DFT results

r²SCAN+rVV10 gives the (0001) face of SnGeTe$_{2}$ (R-3m) (half a plane of Ge termination above Te) a mean tensile surface stress (τ$_{11}$ + τ$_{22}$)/2 of 0.0 N/m.